First-principles data

Crystal & Space group & Theory & Result \\
\hline
Sr₂RhIrN₂ & Pmmm & DFT-HSE06 & calculated E_g 0.0 eV \\
L21 GdPd₂In & - & DFT-r2SCAN & formation enthalpy -0.8 eV per atom \\
LiZr₃In₄ & P4/mmm & DFT-r2SCAN & average interband ε₂ between 800 and 2500 nm 23 \\
VO₂ & I4/m & r²SCAN+U & electron DOS mass m_de 4.5 m0; conduction band effective density of states N_c at 300 K 2.4e+20 cm⁻³; energy of the next same-spin conduction band above the lowest conduction band 0.06 eV; ΔE from CBM to opposite-spin CBM 0.82 eV; hole eff. mass 1.9 m0; valence-band density-of-states effective mass 1.9 m0 \\